Calculated properties

Task: estimate the r2SCAN ΔSCF on HSE06 geometries result for a Hf atom (bonded to 1 H at 1.97 Å, 5 O at 1.98 to 2.36 Å and 1 Si at 2.79 Å; bonded to the added H; 1.3 Å into the amorphous HfO2 from the interface) at an O vacancy with added H (charge -1; 1.6 Å into the amorphous HfO2 from the interface) in a stack of a-HfO2/a-SiO2 stack (remark: atoms' shifts narrowly missed their lab check; one small model of the interface; includes a wider rearrangement of the stack; atoms move off their sites; the frozen core made Hf's shifts 21% too large in test molecules).
Answer: Hf 4f CLS vs. mean BE inside defect-free a-HfO2 -0.91 eV

Q: What does r2SCAN ΔSCF on HSE06+D3(BJ) geometries give for a Hf atom (bonded to 4 O at 1.94 to 2.01 Å and 1 Se at 3.15 Å; 4.6 Å from the defect's centre; 1.4 Å into the amorphous HfO2 from the interface) at an O vacancy with added H (charge +3; 0.9 Å into the amorphous HfO2 from the interface) in a stack of a-HfO2/1L-WSe2 heterostructure (remark: atoms' shifts narrowly missed their lab check; one small model of the interface; includes a wider rearrangement of the stack; an unsure alignment; atoms move off their sites; the passivant doesn't stay bonded at the defect; the frozen core made Hf's shifts 21% too large in test molecules)?
A: The Hf 4f CLS vs. mean BE inside defect-free a-HfO2 is 0.35 eV.